Simulation summary

Compound	Case	Theory	Remark	Result
amorphous SiO2 with a surface Si-CH3 density of 4.1 nm⁻²	C atom (in a molecule with no bond to the surface; bonded to 3 H and C) of intact adsorbed Si(nPr)(OMe)3, at a coverage of 0.69/nm²	PBEsol ΔSCF on r²SCAN+rVV10 geometries	its lab check passed, but had no case like this; one small patch, and a learned potential made the glass	C 1s binding energy (referenced to the vacuum level of the adsorbate-free surface, calibrated to one measured line) 289.44 eV
hydroxylated m-HfO2(001) at a bridging OH coverage of 7.6 nm⁻²	C atom (in C2H3O2; bonded to 3 H and C) of reacted acetic acid (split into C2H3O2 (on Hf) and H (on O)), at a coverage of 0.95/nm²	HSE06 ΔSCF on r²SCAN+rVV10 geometries	its lab check passed, but had no case like this; other products may be lower	C 1s binding energy (referenced to the vacuum level of the adsorbate-free surface, calibrated to one measured line) 290.23 eV
Si(100)-(2×1) with the dangling bond of every dimer atom saturated by one H	C atom (in C13H17HfO; bonded to 3 H and C; 6.1 Å above the adsorbate-free surface's top heavy atom) of the adsorbed product of the step Si-H* + Hf(MeCp)2Me(OMe) → Si-Hf(MeCp)2(OMe)* + CH4, at a coverage of 0.85/nm²	HSE06 ΔSCF on r²SCAN+rVV10 geometries	its lab check passed, but had no case like this; the product may have lower forms	C 1s binding energy (referenced to the vacuum level of the adsorbate-free surface, calibrated to one measured line) 290.72 eV
amorphous Al2O3 with 7.2 OH per nm²	C atom (bonded to 3 H and C; C-C 1.48 Å) of intact adsorbed acetone, coverage 0.90 per nm²	PBEsol ΔSCF on r²SCAN+rVV10 geometries	one small patch, and a learned potential made the glass; the surface is metastable, as it has a lower form	C 1s binding energy (referenced to the vacuum level of the adsorbate-free surface, calibrated to one measured line) 290.62 eV
bare (110)-oriented molybdenum surface	C atom (bonded to H and 2 C, and to Mo of the surface; one of 4 alike) of intact adsorbed MgCp2, at a coverage of 0.89/nm²	PBEsol ΔSCF on r²SCAN+rVV10 geometries	its lab check passed, but had no case like this; partly dissociated, with a bond stretched by over 18%	C 1s BE (vs. E_F, one-point calibration to experiment) 283.93 eV
bare Ru(0001)	C atom (in C13H17HfO; bonded to 3 C and Hf; one of 2 alike) of reacted Hf(MeCp)2Me(OMe) (split into C13H17HfO (on Ru) and CH3 (on Ru)), coverage 0.63 per nm²	r²SCAN ΔSCF on r²SCAN+rVV10 geometries	its lab check passed, but had no case like this; other products may be lower	C 1s BE (vs. E_F, one-point calibration to experiment) 284.74 eV
Ir(111) surface with a 1/4 ML (2×2) oxygen overlayer in fcc hollow sites	C atom (in CHO; bonded to H and O, and to O of the surface) of reacted HCHO (split into CHO (on Ir and O) and H (on Ir)), at a coverage of 0.98/nm²	PBEsol ΔSCF on r²SCAN+rVV10 geometries	other products may be lower	C 1s BE (vs. E_F, one-point calibration to experiment) 286.88 eV
bare RuAl(110)	C atom (in C10H9Ru; bonded to H and 2 C, and to Ru of the surface) of reacted RuCp2 (split into C10H9Ru (on Al and Ru) and H (on Ru)), coverage 1.00 per nm²	RPBE ΔSCF on r²SCAN+rVV10 geometries	its lab check passed, but had no case like this; other products may be lower	C 1s BE (vs. E_F, one-point calibration to experiment) 283.91 eV